Calculated properties

At the r2SCAN+rVV10 level, the etch step *NbF4 + *F → NbF5(g) (the Nb is an adatom, and takes F from the terrace) on Nb(110) with 3.3×10¹⁴ cm⁻² F adsorbed on the terrace (cell area 1.23 nm²) (remark: not checked against measurements; no saddle was found) shows an E_act of 4.10 eV. According to optB88-vdW//rev-vdW-DF2, CH₃N(CH₃)CH₂C(CH₂)O(ads) on Cu(111) (remark: the same calculation in rev-vdW-DF2 missed its lab check) has a ΔE_f [CH₄(g)/H₂O(g)/NH₃(g)/H₂(g) reference] of 4.80 eV. According to r2SCAN+rVV10, polar orthorhombic (Pca21) ZrO2 with Ca on 3.12% of the cation sites and compensating vacancies on 1.56% of the O sites ((111) film at -1% biaxial strain, one quasi-random Zr31CaO63 cell, uniform polarization reversal with oxygen crossing the cation planes, through Pbcm) (remark: not checked against measurements) has a ΔE_sw (switching barrier) of 127.3 meV per formula unit, an energy of the switched state referenced to the as-built state, dopants staying on the same sites of 0.2 meV per formula unit, a half the switched polarization along c of 64.3 μC cm⁻² and a spontaneous polarisation normal to the film surface, P_s,⊥ of 37.9 μC cm⁻². According to rev-vdW-DF2//r2SCAN+rVV10, the etch step *Hf + *NH2 + HF(g) + H2O(g) → *Hf-F + H2O(g) + NH3(g) (HF turning NH2 into NH3, with H2O as the proton's relay) on aminated m-HfO₂(001) (3.8 bridging NH₂/nm², 3.8 bridging OH/nm²) (cell area 1.06 nm²) (remark: not checked against measurements; the surface is metastable, as it has a lower form) has a co-adsorption energy of both molecules before reaction (negative if bound) of -1.03 eV, a reaction energy ΔE = E(separated products) − E(separated reactants) of -0.32 eV, a minimum ΔE_rxn over the sites sampled (separated reactants → separated products) of -1.03 eV and a reaction energy to the adsorbed products, referenced to the separated reactants, excluding desorption of -1.95 eV. According to CCSD(T)//ωB97X-D3(BJ), the gas-phase dissociative electron attachment e⁻ + TaO(OMe)2 → TaO(OMe) + OCH3⁻ (remark: not checked against measurements) has a thermochemical threshold at 0 K of 3.42 eV. According to r2SCAN+rVV10//rev-vdW-DF2, the (211) NbAl₃ surface [I4/mmm, no. 139] (outer planes as cut: Al/Al/Nb/Al at depths of 0.0/0.4/0.8/1.3 Å, axes: 3.8 × 3.8 × 8.6 Å) (remark: not checked against measurements) has a surface energy per unit area (at mid-range chemical potentials) of 2.53 J/m2. According to optB88-vdW//rev-vdW-DF2, Ti(N(CH3)2)4 adsorbed on Si-terminated C54-TiSi2(111) precovered with 8.8 Si per nm² (A = 1.82 nm²) (remark: the same calculation in rev-vdW-DF2 missed its lab check on clean surfaces; the search may have missed a lower arrangement of the layer; it binds differently on the clean surface) has an adsorption energy relative to that on the clean surface (positive = destabilized) of 0.18 eV. According to rev-vdW-DF2, CN-covered Si-terminated NiSi₂(111) (A = 1.15 nm²) has a Φ(θ = 0.9 nm⁻²) of 5.51 eV, a Bader net charge per adsorbed species (mean) at 0.9/nm² of -0.84 e, a Φ(θ = 3.5 nm⁻²) of 7.23 eV, a Bader net charge per adsorbed species (mean) at 3.5/nm² of -0.80 e, a Φ(θ = 5.2 nm⁻²) of 8.03 eV and a Bader net charge per adsorbed species (mean) at 5.2/nm² of -0.78 e. According to r2SCAN, 211 MAX phase V₂AlC (remark: not checked against measurements) has an Al p-state weight in the summed PDOS at E_F of 4 %, a percentage Al d character of the projected density of states at the Fermi level of 1 %, a V s-state weight in the summed PDOS at E_F of 1 %, a V p-state weight in the summed PDOS at E_F of 1 %, a percentage V d character of the projected density of states at the Fermi level of 92 % and a C p-state weight in the summed PDOS at E_F of 2 %. At the rev-vdW-DF2//r2SCAN+rVV10 level, acetic acid adsorbed on hydroxylated monoclinic ZrO2(-111), with 4.5 bridging OH per nm² (coverage 0.75 per nm², intact) (remark: not checked against measurements; at best metastable, as a reacted form is lower in r2SCAN+rVV10; a bond of the surface opens) shows an adsorbate binding energy E_b (more negative = stronger binding) of -1.37 eV. According to rev-vdW-DF2, F adatom on the Mo(110) surface with an initial C areal density of 7.1 nm⁻² (A = 1.12 nm²) (remark: the surface itself rearranges; the layer has a lower arrangement that the search missed; the search may have missed a lower arrangement of the layer; may include a further rebuilding of the surface) has a shortest F–Mo bond length between adsorbate and surface of 1.86 Å. According to r2SCAN, an O vacancy near the interface of amorphous Al2O3 on amorphous In3GaZn2O8 (1.4 Å into the amorphous Al2O3 from interface 2, total charge +2, reaction: H in the O vacancy + H on a nearby anion → the vacancy + H2) (remark: one path at one site in one model; the reactants have a lower arrangement; the products have a lower arrangement; not checked against measurements) has an energy difference between final and initial states, E_f − E_i of 0.75 eV. At the CCSD(T)//ωB97X-D3(BJ) level, the gas-phase electron–CF₂ collision process yielding the CF⁺ fragment ion, a neutral F atom and 2 free electrons shows a thermochemical threshold at 0 K of 14.35 eV. According to transition-state theory on optB88-vdW//r2SCAN+rVV10, the reaction [C4H10O3P]H* + HfCl4 → [C4H10O3P]HfCl3* + HCl at a full inhibitor layer of butylphosphonic acid (bound by BuPO3H2 + OH* → PC4H10O3* + H2O; 3.4 per nm²), less one molecule per cell, on a-TiO₂ with a surface OH coverage of 4.1 per nm² (10 Pa gas pressure, 1.46 nm² cell) (remark: not checked against measurements; an unconfirmed saddle; one patch of a glass that a learned potential made; the reference layer relaxed to a lower form; the separated products may be too high; with estimated vibrations) has a log10 of the net rate per site in s⁻¹ at 150 °C, for this reaction in the absence of competing ones of 4.1, a log10 of the net rate per site in s⁻¹ at 250 °C, for this reaction in the absence of competing ones of 4.1 and a log10 of the net rate per site in s⁻¹ at 350 °C, for this reaction in the absence of competing ones of 4.1. At the r2SCAN on HSE06 geometries level, N-site O next to a Ga vacancy in hexagonal GaN (charge -1, spin 1/2, about C1 symmetry, nucleus: Ga with 4 N at 1.92 to 1.95 Å, 1.93 Å from the atom with the most spin) (remark: the isotropic part lacks core polarization; in a test radical the isotropic part was over 25% off the all-electron value) shows a ⁶⁹Ga isotropic hyperfine coupling of -97.2 MHz and a ⁶⁹Ga anisotropic hyperfine parameter b (A∥ = a + 2b) of 3.21 MHz. At the r2SCAN level, an ordered alloy formed by replacing 1 out of every 8 Al atoms with Sc in AlN [P6₃mc, no. 186] (hexagonal wurtzite, P3m1-symmetric Al₇ScN₈ cell with no net charge, stretched along [0001], free of lateral and shear stress) (remark: on a coarse k-mesh that may miss the band edges) shows a HOMO–LUMO gap at the maximum r2SCAN stress (zero if the dopant introduces carriers) of 3.26 eV. At the r2SCAN-D4//ωB97X-D3(BJ) level, gaseous RhO3⁺ (triplet, cation of: rhodium trioxide) (remark: the singlet is spin-contaminated, so the true gap may differ much; a ground state's spin is unsure) shows an E(singlet) − E(triplet) of 0.11 eV. According to LAK on r2SCAN geometries, an O atom (bonded to 2 In, 1 Ga and 1 Zn; 2.38 Å from the defect) at an O vacancy (charge +2; the missing O was bonded to 2 In and 1 Ga; nearest metals In at 2.1 Å, In at 2.5 Å, Ga at 2.6 Å, Ga at 3.2 Å and Zn at 3.6 Å) in low-density amorphous structure of InGaZnO₄ at 5.53 grams per cubic centimetre (remark: such values missed their lab check; a learned potential made the glass; includes a lasting rearrangement of the glass) has an electric quadrupole coupling constant C_Q of the O-17 nucleus of -0.76 MHz. According to transition-state theory on ωB97M-V//r2SCAN+rVV10, tricarbonyl(trimethylenemethane)ruthenium adsorbed on a full inhibitor layer of 2,2,6,6-tetramethyl-3,5-heptanedione (enol) (bound by Hthd + OH* → C11H19O2* + H2O; 1.4 per nm²), less one molecule per cell, on a-SiO₂ with a surface OH coverage of 4.1 per nm² (10 Pa gas pressure, 1.45 nm² cell) (remark: not checked against measurements; one patch of a glass that a learned potential made; the slab has a lower form; with estimated vibrations) has a log10 of the equilibrium fractional coverage by the intact molecule at 250 °C, ignoring reactions of -6.0. According to PBEsol (partly with r2SCAN force constants) + T-matrix and Boltzmann transport, a substitutional Nb atom in Si-I (1×10²⁰ cm⁻³ defects in the +1 charge state, Nb displaced from the lattice site on relaxation, without phonon–carrier scattering) (remark: the same calculation in r2SCAN missed its lab check on dopants that give free carriers; from a small supercell, whose images affect the defect strongly) has a mean phonon-defect scattering rate τ⁻¹ at a frequency of 1 THz of 0.45 ns⁻¹, a mean phonon-defect scattering rate τ⁻¹ at a frequency of 1.5 THz of 2.9 ns⁻¹, a mean phonon-defect scattering rate τ⁻¹ at a frequency of 2 THz of 15 ns⁻¹, a mean phonon-defect scattering rate τ⁻¹ at a frequency of 3 THz of 250 ns⁻¹, a mean phonon-defect scattering rate τ⁻¹ at a frequency of 4 THz of 160 ns⁻¹ and a mean phonon-defect scattering rate τ⁻¹ at a frequency of 6 THz of 150 ns⁻¹. According to r2SCAN+rVV10, a 5-layer stack of WS2 in AbA BcB CbC AcA CaC stacking (bottom-up stacking notation, uppercase anions) (remark: not checked against measurements) has an interlayer E_bind (per interface) of 22.53 meV/Å², a Δφ (electrostatic potential in vacuum, above minus below) of 1.2 mV and an out-of-plane 2D polarisation (positive upwards) of 0.011 pC/m. At the r2SCAN (VASP) level, Ti on Ge's site at the I3 (T2) stacking fault on (0001) in Ge [P63/mmc] (charge 0, relative to its site in the bulk) (remark: not checked against measurements) shows a segregation energy in a hexagonally stacked layer 1.2 Å from the fault centre of 0.089 eV, a site energy at 2.1 Å from the fault center (cubic stacking) of 0.127 eV, a site energy at 4.5 Å from the fault center (cubic stacking) of 0.124 eV, a segregation energy in a hexagonally stacked layer 5.3 Å from the fault centre of 0.073 eV and a segregation energy in a hexagonally stacked layer 11.1 Å from the fault centre of -0.001 eV. At the PBEsol level, LuB4 [P4/mbm] (r2SCAN structure) shows a specific Sharvin conductance, (001) plane of 0.357 ×10¹⁵ S/m², a specific Sharvin conductance, (100) plane of 0.213 ×10¹⁵ S/m², a specific Sharvin conductance, (110) plane of 0.207 ×10¹⁵ S/m², a specific Sharvin conductance, (101) plane of 0.321 ×10¹⁵ S/m² and a specific Sharvin conductance, (111) plane of 0.298 ×10¹⁵ S/m². At the r2SCAN on r2SCAN+rVV10 geometries level, a vacuum-separated Hf₀.₅Zr₀.₅O₂ (111) slab containing 3 cation planes and constructed from the non-centrosymmetric orthorhombic structure (space group Pca2_1) (c as the polar axis, Hf and Zr alternating plane by plane, 4 O removed from each face of the 45 Å² slab cell with 2 F added for each one) (remark: not checked against measurements; includes the effect of the field from its faces' net charge; it may have no barrier to the lower form; only metastable) shows a slab excess energy over the bulk crystal and isolated HF and H₂O at 0 K, divided by the combined area of both faces of -0.951 J/m2, an energy with respect to the bulk monoclinic (P21/c) phase and isolated HF and H₂O molecules at 0 K of -394.2 meV per cation and a reaction energy relative to the bare film per O replaced by 2 F, consuming HF and releasing H₂O (negative if favorable) of -1.632 eV.